Calculated properties

1. HfZrO4 (Pc, #7), substitutional manganese on the hafnium site, polar orthorhombic phase, Hf and Zr in alternate (001) planes, charge 0, spin 3/2, about C1 symmetry, nucleus: Hf with 7 O at 2.02 to 2.37 Å, 3.43 Å from the atom with the most spin: DD-PBE0 on HSE06 geometries N↑ − N↓ in the atom's Voronoi cell 0.002 electrons
2. a single Ir adatom at an A step (with a square microfacet) of Pd(111): DFT-PBEsol (remark: the adatom is metastable, as it's lower once it enters or rearranges the surface; functionals disagree on its spin) dNN(Pd) at the step foot 2.49 Å, Bader charge at the step's foot -0.01 e, absolute Hirshfeld spin moment at the foot of the step 0.45 Bohr magnetons
3. amorphous In-Ga-Zn oxide (In:Ga:Zn = 2:1:1), hydroxyl's O at interstitial H (charge -1; with two electrons trapped on metals): r2SCAN ΔSCF (remark: a learned potential made the glass; without the cell's charged background, about 0.2 eV higher per unit of positive charge; most sites may ionize in a larger cell; some sites aren't minima in HSE06; most sites include a lasting rearrangement of the glass; most sites are probably less stable than at charge +1) O 1s ⟨ΔEb⟩ over 33 sites (zero at the mean O binding energy of the film without defects) 1.11 eV, Eb(O 1s, lowest of 33 sites) − Eb(O 1s, defect-free film mean) 0.13 eV, highest of 33 site-resolved oxygen 1s binding-energy shifts, with the oxygen mean in the defect-free film taken as zero 2.46 eV, O 1s core-level binding energy shift relative to the O average in the defect-free film, averaged over the 6 sites bonded to 2 In and 1 Zn 1.19 eV
4. gaseous GeF(hmds), name: (bis(trimethylsilyl)amido)fluorogermanium: binary-encounter-Bethe (BEB) theory on Hartree-Fock orbitals with an ωB97M-V threshold (remark: not checked against measurements) σ_ion (total, electron impact, 10 eV) 0.121 Å², σ_ion (total, electron impact, 12 eV) 0.792 Å², σ_ion (total, electron impact, 15 eV) 2.99 Å², σ_ion (total, electron impact, 20 eV) 9.51 Å², σ_ion (total, electron impact, 30 eV) 19.0 Å², σ_ion (total, electron impact, 50 eV) 26.9 Å²
5. monoclinic ZrO2, substitutional tellurium on the oxygen site, charge -1, spin 1/2, on the O site with 3 Zr at a mean 2.09 Å, about C1 symmetry, nucleus: Zr with 6 O at 2.11 to 2.26 Å and 1 Te at 2.60 Å, with the most spin: PBEsol on HSE06 geometries N↑ − N↓ in the atom's Voronoi cell 0.303 electrons
6. amorphous indium gallium zinc oxide with an atomic ratio of In:Ga:Zn = 2:3:1, O atom (bonded to 2 Ga and 1 Zn; 2.74 Å from the defect) at interstitial H (charge -1; as H on metal; nearest metals Ga at 1.6 Å, Ga at 2.3 Å, Ga at 2.5 Å, Ga at 2.7 Å and Ga at 3.0 Å): DFT (r2SCAN) (remark: such values missed their lab check; a learned potential made the glass; usually not the lowest form at this charge) oxygen-17 quadrupolar coupling C_Q 4.97 MHz, asymmetry parameter η of the electric field gradient tensor 0.26
7. Ir(111), with a quarter layer of O in fcc hollows (2×2), band of the bend of CH bonded to two C and Ru (the 6th highest in wavenumber of 6 such; 3 modes per cell) at the reacting site after the step Ru(EtCp)2 → C14H17Ru* + H* (Ru(EtCp)2 dissociates at a C-H bond of an ethyl's CH3), 1.0 nm² cell: r2SCAN+rVV10 (remark: not checked against measurements; the product may have lower forms) per-cell infrared absorption intensity for light polarized normal to the surface 1.7 km/mol
8. gas-phase reaction Ru(cymene) + C6H5OH → RuH(OC6H5)(cymene), second reactant: a molecular model of a phenolic hydroxyl; surface modeled: an oxidised carbon mask, or a resist; cymene: p-cymene: PW6B95-D3(BJ)//ωB97X-D3(BJ) (ωB97X-V for some structures) (remark: not checked against measurements; another of the model's groups binds in the highest saddle, which may lie too low) enthalpy barrier at 298 K with respect to the free reactants on the singlet potential energy surface -64.3 kJ/mol
9. amorphous indium gallium zinc oxide with an atomic ratio of In:Ga:Zn = 2:1:3, In atom (bonded to 5 O; to 6 O without the defect; 2.44 Å from the defect) at an O vacancy (charge +2; the missing O was bonded to 3 In and 1 Zn; nearest metals In at 2.3 Å, In at 2.3 Å, In at 2.4 Å, Zn at 2.8 Å and Zn at 3.3 Å): DFT (r2SCAN) (remark: not checked against measurements; a learned potential made the glass; without the cell's charged background, about 0.2 eV higher per unit of positive charge; with the core hole its sign may differ) initial-state ΔBE(In 1s) vs. the In mean in the defect-free film 0.62 eV, initial-state In 1s core-level binding energy shift relative to the same atom in the defect-free structure 0.41 eV
10. MgAl2O4 in non-crystalline form, one Ne atom, static structure, most stable location in one simulation box, center-to-nearest-atom distance in undisturbed glass: 2.65 Å, shortest contact: Ne···O 2.70 Å: r2SCAN+rVV10 (remark: a learned potential made the glass) largest harmonic wavenumber of the guest species with the host immobilized 170 cm⁻¹, 2nd highest harmonic vibrational wavenumber of the guest in the rigid glass 120 cm⁻¹, 3rd highest harmonic frequency of the guest (host atoms fixed) 100 cm⁻¹
11. pristine W(110) slab, band of the symmetric C-H stretch of CH3 bonded to Si (one mode per cell) at the reacting site after the step SiMe3(NMe2) → SiMe3* + NMe2*, cell covering 1.1 square nanometres: DFT-PBEsol (remark: such values missed their lab check in r2SCAN+rVV10; the product may have lower forms) harmonic vibrational frequency 2928 cm⁻¹
12. pristine cobalt (0001) substrate, surface Co atom (bonded to 9 Co, and to Hf of the adsorbate; 0.1 Å below the adsorbate-free surface's top heavy atom; one of 2 alike) beside intact adsorbed HfF4, adsorbate coverage of 1.19 per nm²: PBEsol ΔSCF on r2SCAN+rVV10 geometries (remark: its lab check passed, but had no case like this; its calibration, in a metal, may not carry over; about the mean of a spin-split line) Co 2p3/2 core-level binding energy (CLBE, Fermi-level reference, aligned to one measured peak) 778.19 eV
13. monoclinic (P21/c) HfO2 with Ba on 6.25% of the cation sites and Nb on 12.5% of the cation sites, stress-free, one quasi-random Hf26Nb4Ba2O64 cell: r2SCAN+rVV10 (remark: not checked against measurements) average high-frequency dielectric constant ε∞ 4.79
14. diffusion of the interstitial H along the Σ11 (113)[1-10] symmetric tilt grain boundary in fluorite NiSi2: RPBE (remark: not checked against measurements) segregation energy of the defect from the NiSi2 lattice interior (negative = trapped at the boundary) -1.11 eV
15. atomic Cl on the Ni-terminated δ-Ni2Si(100) surface, b < a < c setting, Cl coverage 1.9 nm⁻², lowest-energy site: rev-vdW-DF2 Cl z-coordinate relative to the top atoms of the clean slab (positive towards vacuum) 1.66 Å, r(Cl–nearest Ni) 2.29 Å, q_Bader(Cl) -0.47 e
16. the aqueous cleavage of the Si-C bond of Si(OSiH3)2(OH)-CH3 (a cluster model of a low-k organosilicate) by H3PO4, 3 further explicit waters, etchant at 1 mol/L, an alternative to the lowest path found, associative path: PBE0-D3(BJ)/SMD//B3LYP-D4 (remark: this method missed its lab check) effective activation Gibbs energy at 25 °C (maximum rise above the lowest preceding minimum, reactants included) 185.7 kJ/mol
17. the reaction SiHCl3* → SiHCl2* + Cl* on Si-terminated C54-TiSi2(111) precovered with 13.2 F per nm², 1.36 nm² cell: RPBE//rev-vdW-DF2 (remark: the surface itself rearranges; counts from the reactant's rearranged layer; the search may have missed a lower arrangement of the layer; may include a further rebuilding of the surface; the layer is metastable; further bonds break past the saddle) saddle-point energy with respect to the gaseous reactant 3.42 eV, transition-state energy relative to that on the clean surface, both referenced to the gas phase 2.21 eV
18. amorphous indium gallium zinc oxide with an atomic ratio of In:Ga:Zn = 1:3:2, Ga atom (bonded to 4 O; 3.70 Å from the defect) at an O vacancy (charge +2; the missing O was bonded to 1 In, 1 Ga and 2 Zn; nearest metals Ga at 1.9 Å, Zn at 2.3 Å, Zn at 2.3 Å, In at 2.8 Å and Zn at 3.4 Å): DFT (r2SCAN) (remark: such values missed their lab check; a learned potential made the glass) C_Q (e²qQ/h) of ⁷¹Ga 23.6 MHz, asymmetry parameter η of the electric field gradient tensor 0.36
19. gaseous LuCl3, name: lutetium trichloride: G0W0@ωB97X-D3(BJ)//ωB97X-D3(BJ) (remark: not checked against measurements) ionisation energy of occupied level 7, counted from the highest, degenerate levels grouped 24.6 eV, ionisation energy of occupied level 8, counted from the highest, degenerate levels grouped 37.7 eV
20. wurtzite AlN (P63mc), Sc on Al's site next to a vacancy of Al, charge 0, spin 3/2, about Cs symmetry, nucleus: Al with 4 N at 1.87 to 1.89 Å, 1.87 Å from the atom with the most spin, mean of 2 alike, the higher in isotropic coupling's size of 2 such: r2SCAN on HSE06 geometries (remark: the isotropic part lacks core polarization) a_iso(²⁷Al) -9.18 MHz, axial part b of the aluminum-27 hyperfine interaction (A∥ = A_iso + 2b) 0.28 MHz
21. aqueous-phase H2O2/HCl oxidation of the Si–Si bond in a SiH(SiH3)2-SiH3 cluster representing silicon, concerted oxidation pathway, 3 extra explicit waters, 1 mol L⁻¹ pre-associated etchant: r2SCAN-D4/SMD//B3LYP-D4 (remark: this method missed its lab check) GTS − G_reactants (separated reactants) for making 2 Si-O bonds, breaking Si-Si and O-O and transferring 2 H, at 25 °C 96.0 kJ/mol
22. WSe2, recoiling Se atom, 2H polytype, bonded to 3 W, 150-atom cell at 0 K, at r2SCAN+rVV10's lattice, kicked about 3° off [10-10], 65° from pointing at a bonded neighbour, on a line that passes 1.5 Å from the W atom 3.9 Å ahead, one trajectory after a recoil of 51.4 eV: RPBE on r2SCAN geometries (remark: not checked against measurements) stored defect energy after relaxation 7.36 eV
23. bare Si(111), with adatoms and rest atoms (2×2), surface Si atom (bonded to 3 Si, and to Cl of the adsorbate; 0.2 Å above the adsorbate-free surface's top heavy atom) beside reacted SiCl4 (split into Cl3Si (on Si) and Cl (on Si)), coverage 0.65 per nm²: PBEsol ΔSCF on r2SCAN+rVV10 geometries (remark: its lab check passed, but had no case like this; the real surface's full reconstruction is left out; other products may be lower) Si 2p3/2 core-level binding energy (CLBE, from the surface's pre-adsorption vacuum level, aligned to one measured peak) 105.13 eV, Si 2p3/2 core-level shift with respect to the substrate line 0.90 eV
24. Mg3CdTe4 (P-43m, #215), tantalum interstitial, alloy with an ordered atomic arrangement: DD-RSH-CAM (remark: a lower state may be missing; spin-orbit coupling matters here, and is left out; less sure for a partly filled d or f shell; this method missed its lab check) E(3+/2+) - E_VBM 0.37 eV, E_CBM - E(3+/2+) 2.98 eV, E(2+/+) - E_VBM 2.27 eV, E_CBM - E(2+/+) 1.09 eV, E(+/−) - E_VBM 2.91 eV, E_CBM - E(+/−) 0.45 eV
25. interstitially incorporated K in amorphous HfSiO4, EF at midgap: DFT (r2SCAN) (remark: not checked against measurements; a learned potential made the glass) thermodynamically stable charge state 1 e
26. am-Al2O3 with a surface F concentration of 7.2 at./nm², surface Al atom (bonded to 4 O and F, and to F of the adsorbate; 3.2 Å below the adsorbate-free surface's top heavy atom) beside reacted F2 (split into 2 × F (on Al)), adsorbate coverage of 0.90 per nm²: PBEsol ΔSCF on r2SCAN+rVV10 geometries (remark: its lab check passed, but had no case like this; one small patch, and a learned potential made the glass; the surface is metastable, as it has a lower form; its calibration, in a metal, may not carry over; other products may be lower) Al 2p3/2 core-level binding energy (CLBE, from the surface's pre-adsorption vacuum level, aligned to one measured peak) 80.66 eV
27. polar orthorhombic (Pca21) Hf0.5Zr0.5O2 with La on 12.5% of the cation sites and F on 6.25% of the anion sites, 0 GPa, Hf14Zr14La4O60F4 quasirandom supercell, single configuration, single domain, 1-axis on the long axis, 3-axis on the polarization vector as defined from cubic fluorite: r2SCAN+rVV10 (remark: not checked against measurements) piezoelectric tensor element e33 -1.38 C/m2, piezoelectric tensor element e31 -1.58 C/m2, piezoelectric tensor element e32 -1.17 C/m2, piezoelectric tensor element e15 -0.19 C/m2, piezoelectric tensor element e24 0.63 C/m2
28. acid hydrolysis of the Ti–N bond by aqueous H3O⁺ in the Ti(OH)3-NHTi(OH)3 cluster model of an oxidized titanium nitride surface, hydrolytic pathway, 1 M etchant, 3 added explicit waters: r2SCAN-D4/SMD//B3LYP-D4 (remark: this method missed its lab check; rough, as its top isn't a saddle; the metal has fewer neighbors than in many solids, so may react far more easily than its film; the metal may hold too few waters; ωB97M-V's barriers on metals are below measured ones; forms with a further bridge, which can be much lower, were left out) effective activation Gibbs energy at 25 °C (maximum rise above the lowest preceding minimum, reactants included) 27.8 kJ/mol, log₁₀(k_TST/s⁻¹) per bond (25 °C, [etchant] = 1 M) 7.9
29. fluorinated anatase TiO2(101), with 5.2 terminal F and 5.2 bridging F per nm², after adsorbing 6.9 HF per nm², simulation cell with a 1.16 nm² cross-section parallel to the surface: r2SCAN+rVV10 (remark: a rebuilt layer, which a real surface needn't reach) N_broken (back bonds, per cell) 10
30. 4H-SiC (P6_3mc, #186), substitutional mercury on the silicon site, 4H, q = 0, S = 1, Si(h) site, approx. Cs symmetry: r2SCAN on HSE06 geometries (remark: such values missed their lab check; not corrected for spin contamination; values under 150 MHz may be the supercell's) spin-spin dipolar zero-field splitting parameter D 1820 MHz, absolute value of the rhombic ZFS parameter E (spin-spin part) 2 MHz
31. scission by HF(aq) with H3PO4(aq) of the Si–N bond in the Si(NH2)F2-N(SiH3)2 cluster model of SiN_x, microsolvated by 3 additional H2O, c(preassociated etchant) = 1 mol/L, associative path: ωB97M-V/SMD//B3LYP-D4 (remark: this method missed its lab check; a structure keeps a stray imaginary mode) electronic energy of the second reaction intermediate (adduct) measured from the reactants at infinite separation -121.5 kJ/mol
32. amorphous indium gallium zinc oxide with an atomic ratio of In:Ga:Zn = 4:1:1, O atom (bonded to 1 In, 1 Ga and 2 Zn; 2.56 Å from the defect) at an O vacancy holding two H (charge 0; as two H on metals; the missing O was bonded to 3 In and 1 Zn; nearest metals In at 2.2 Å, Zn at 2.2 Å, In at 2.3 Å, In at 2.5 Å and Ga at 3.2 Å): DFT (r2SCAN) (remark: such values missed their lab check; a learned potential made the glass; the sign means little, as η is near 1) oxygen-17 quadrupolar coupling C_Q 2.48 MHz, asymmetry parameter η of the electric field gradient tensor 0.92